DFT results

1. K2Pt(IO3)6 (#148): r2SCAN electrons per atom (filled shells, K 3p) 6.0, band centre from the valence band top (filled shells, K 3p) -11.07 eV, electrons per atom (filled shells, Pt 5d) 7.6, band centre from the valence band top (filled shells, Pt 5d) -3.32 eV, electrons per atom (filled shells, I 5p) 2.2, band centre from the valence band top (filled shells, I 5p) -5.26 eV
2. Pu2Cl3F (#12): r²SCAN+U electrons per atom (filled shells, Pu 6d) 1.1, band centre from the Fermi level (filled shells, Pu 6d) -5.46 eV, electrons per atom (filled shells, Pu 5f) 5.7, band centre from the Fermi level (filled shells, Pu 5f) -1.05 eV, electrons per atom (filled shells, Cl 3p) 5.3, band centre from the Fermi level (filled shells, Cl 3p) -5.72 eV
3. CoSc6Br10 (#2): r²SCAN+rVV10 electrons per atom (filled shells, Co 3d) 7.8, band centre from the valence band top (filled shells, Co 3d) -1.91 eV, electrons per atom (filled shells, Sc 3d) 1.8, band centre from the valence band top (filled shells, Sc 3d) -2.53 eV, electrons per atom (filled shells, Br 4p) 5.4, band centre from the valence band top (filled shells, Br 4p) -4.54 eV
4. La2YZnS5 (#36): r2SCAN electrons per atom (filled shells, S 3p) 4.8, band centre from the Fermi level (filled shells, S 3p) -4.65 eV
5. Na3Al(HPO4)(PO4)(OH) (#12): r2SCAN electrons per atom (filled shells, O 2p) 5.1, band centre from the valence band top (filled shells, O 2p) -3.02 eV
6. LaAgZnAl2 (#119): r2SCAN electrons per atom (filled shells, Zn 3d) 9.9, band centre from the Fermi level (filled shells, Zn 3d) -7.39 eV, electrons per atom (filled shells, Al 3p) 2.6, band centre from the Fermi level (filled shells, Al 3p) -2.34 eV
7. Nb5Ir4Pt (#123): r2SCAN electrons per atom (filled shells, Nb 4d) 4.2, band centre from the Fermi level (filled shells, Nb 4d) -2.67 eV, electrons per atom (filled shells, Ir 5d) 7.9, band centre from the Fermi level (filled shells, Ir 5d) -3.24 eV, electrons per atom (filled shells, Pt 5d) 8.8, band centre from the Fermi level (filled shells, Pt 5d) -4.06 eV
8. Au4In2Ga (Cmcm): r2SCAN electrons per atom (filled shells, Au 5d) 9.6, band centre from the Fermi level (filled shells, Au 5d) -4.79 eV, electrons per atom (filled shells, In 5s) 1.4, band centre from the Fermi level (filled shells, In 5s) -5.30 eV, electrons per atom (filled shells, In 5p) 2.0, band centre from the Fermi level (filled shells, In 5p) -3.65 eV
9. Ba3Rh2RuO9 (#160): r2SCAN electrons per atom (filled shells, Ba 5p) 5.9, band centre from the valence band top (filled shells, Ba 5p) -11.87 eV, electrons per atom (filled shells, Rh 4d) 7.1, band centre from the valence band top (filled shells, Rh 4d) -3.48 eV, electrons per atom (filled shells, Ru 4d) 5.7, band centre from the valence band top (filled shells, Ru 4d) -4.69 eV
10. Mg4PtZn2 (#166): r2SCAN electrons per atom (filled shells, Pt 5d) 9.4, band centre from the Fermi level (filled shells, Pt 5d) -3.69 eV, electrons per atom (filled shells, Zn 3d) 10, band centre from the Fermi level (filled shells, Zn 3d) -7.88 eV
11. Sr8Mn3N8 (#12): r2SCAN electrons per atom (filled shells, Mn 3d) 5.3, band centre from the Fermi level (filled shells, Mn 3d) -3.02 eV, electrons per atom (filled shells, N 2p) 4.5, band centre from the Fermi level (filled shells, N 2p) -3.06 eV
12. C10H12Br4CoN2 (#2): r²SCAN+rVV10 electrons per atom (filled shells, C 2p) 2.6, band centre from the valence band top (filled shells, C 2p) -5.86 eV, electrons per atom (filled shells, Br 4p) 5.6, band centre from the valence band top (filled shells, Br 4p) -2.01 eV
13. LaCoRuGa2 (#119): r2SCAN electrons per atom (filled shells, La 5d) 2.0, band centre from the Fermi level (filled shells, La 5d) -2.54 eV, electrons per atom (filled shells, La 4f) 0.2, band centre from the Fermi level (filled shells, La 4f) -1.50 eV, electrons per atom (filled shells, Co 3d) 7.9, band centre from the Fermi level (filled shells, Co 3d) -1.32 eV
14. SrZnNi2F8 (#65): r²SCAN+U electrons per atom (filled shells, Zn 3d) 10, band centre from the valence band top (filled shells, Zn 3d) -3.09 eV, electrons per atom (filled shells, Ni 3d) 8.1, band centre from the valence band top (filled shells, Ni 3d) -1.54 eV, electrons per atom (filled shells, F 2p) 5.7, band centre from the valence band top (filled shells, F 2p) -2.57 eV
15. SrBiGaO5 (#15): r2SCAN electrons per atom (filled shells, Ga 4p) 0.8, band centre from the valence band top (filled shells, Ga 4p) -2.62 eV, electrons per atom (filled shells, O 2p) 5.0, band centre from the valence band top (filled shells, O 2p) -1.55 eV
16. Ag4Se2F (#63): r2SCAN electrons per atom (filled shells, Ag 4d) 9.8, band centre from the Fermi level (filled shells, Ag 4d) -3.61 eV, electrons per atom (filled shells, Se 4p) 4.7, band centre from the Fermi level (filled shells, Se 4p) -3.01 eV, electrons per atom (filled shells, F 2p) 5.7, band centre from the Fermi level (filled shells, F 2p) -4.14 eV
17. La3Zn4In2 (#12): r2SCAN electrons per atom (filled shells, In 5s) 1.3, band centre from the Fermi level (filled shells, In 5s) -5.54 eV, electrons per atom (filled shells, In 5p) 2.7, band centre from the Fermi level (filled shells, In 5p) -1.64 eV
18. SrBi4Fe5O15 (P1): r²SCAN+U electrons per atom (filled shells, O 2p) 5.1, band centre from the valence band top (filled shells, O 2p) -2.53 eV
19. Zr2V3Ru (#166): r2SCAN electrons per atom (filled shells, Zr 4d) 3.1, band centre from the Fermi level (filled shells, Zr 4d) -1.48 eV, electrons per atom (filled shells, V 3d) 3.9, band centre from the Fermi level (filled shells, V 3d) -1.31 eV, electrons per atom (filled shells, Ru 4d) 7.3, band centre from the Fermi level (filled shells, Ru 4d) -2.79 eV
20. HfNiB4 (#55): r2SCAN electrons per atom (filled shells, Hf 5d) 2.9, band centre from the Fermi level (filled shells, Hf 5d) -4.59 eV, electrons per atom (filled shells, Ni 3d) 8.7, band centre from the Fermi level (filled shells, Ni 3d) -3.08 eV, electrons per atom (filled shells, B 2p) 2.6, band centre from the Fermi level (filled shells, B 2p) -5.63 eV
21. Zr4PtAl (#97): r2SCAN electrons per atom (filled shells, Zr 4d) 3.1, band centre from the Fermi level (filled shells, Zr 4d) -1.41 eV, electrons per atom (filled shells, Pt 5d) 8.9, band centre from the Fermi level (filled shells, Pt 5d) -4.24 eV, electrons per atom (filled shells, Al 3p) 2.4, band centre from the Fermi level (filled shells, Al 3p) -2.34 eV
22. Ca2Cu7Zn (P-4m2): r2SCAN electrons per atom (filled shells, Cu 3d) 9.8, band centre from the Fermi level (filled shells, Cu 3d) -3.07 eV, electrons per atom (filled shells, Zn 3d) 10, band centre from the Fermi level (filled shells, Zn 3d) -7.53 eV
23. SrO2 (#136): r2SCAN electrons per atom (filled shells, O 2p) 4.6, band centre from the valence band top (filled shells, O 2p) -3.26 eV
24. Ba2YCr3O8 (#123): r²SCAN+U electrons per atom (filled shells, Ba 5p) 5.8, band centre from the Fermi level (filled shells, Ba 5p) -11.55 eV, electrons per atom (filled shells, Y 4d) 1.2, band centre from the Fermi level (filled shells, Y 4d) -4.82 eV, electrons per atom (filled shells, Cr 3d) 4.1, band centre from the Fermi level (filled shells, Cr 3d) -3.16 eV
25. PbYGaCl6 (#102): r²SCAN+rVV10 electrons per atom (filled shells, Ga 4p) 0.8, electrons per atom (filled shells, Cl 3p) 5.4, band centre from the valence band top (filled shells, Cl 3p) -2.62 eV
26. ScZnGaAl (#47): r2SCAN electrons per atom (filled shells, Sc 3d) 2.2, band centre from the Fermi level (filled shells, Sc 3d) -1.89 eV, electrons per atom (filled shells, Zn 3d) 9.9, band centre from the Fermi level (filled shells, Zn 3d) -7.52 eV, electrons per atom (filled shells, Ga 4s) 1.2, band centre from the Fermi level (filled shells, Ga 4s) -6.58 eV
27. NaTlSO4 (#159): r2SCAN electrons per atom (filled shells, Tl 6s) 1.9, band centre from the valence band top (filled shells, Tl 6s) -2.36 eV, electrons per atom (filled shells, Tl 6p) 0.5, band centre from the valence band top (filled shells, Tl 6p) -2.93 eV, electrons per atom (filled shells, S 3p) 1.2, band centre from the valence band top (filled shells, S 3p) -5.87 eV
28. Hf2ZrO (#52): r2SCAN electrons per atom (filled shells, Hf 5d) 2.8, band centre from the Fermi level (filled shells, Hf 5d) -1.89 eV, electrons per atom (filled shells, Zr 4d) 2.9, band centre from the Fermi level (filled shells, Zr 4d) -1.76 eV, electrons per atom (filled shells, O 2p) 4.8, band centre from the Fermi level (filled shells, O 2p) -7.38 eV
29. Sr6InSi2 (#71): r2SCAN electrons per atom (filled shells, In 5s) 1.7, band centre from the Fermi level (filled shells, In 5s) -4.75 eV, electrons per atom (filled shells, In 5p) 3.4, band centre from the Fermi level (filled shells, In 5p) -0.66 eV, electrons per atom (filled shells, Si 3p) 4.0, band centre from the Fermi level (filled shells, Si 3p) -1.33 eV
30. Cu2SeS3 (#6): r2SCAN electrons per atom (filled shells, Cu 3d) 9.6, band centre from the Fermi level (filled shells, Cu 3d) -2.77 eV, electrons per atom (filled shells, Se 4p) 4.3, band centre from the Fermi level (filled shells, Se 4p) -4.15 eV, electrons per atom (filled shells, S 3p) 4.5, band centre from the Fermi level (filled shells, S 3p) -4.40 eV
31. C8H14F2O5 (#2): r²SCAN+rVV10 electrons per atom (filled shells, F 2p) 5.3, band centre from the valence band top (filled shells, F 2p) -5.09 eV
32. ScNi6Si6 (#191): r2SCAN electrons per atom (filled shells, Sc 3d) 2.2, band centre from the Fermi level (filled shells, Sc 3d) -2.90 eV, electrons per atom (filled shells, Ni 3d) 8.9, band centre from the Fermi level (filled shells, Ni 3d) -2.73 eV, electrons per atom (filled shells, Si 3p) 3.0, band centre from the Fermi level (filled shells, Si 3p) -4.70 eV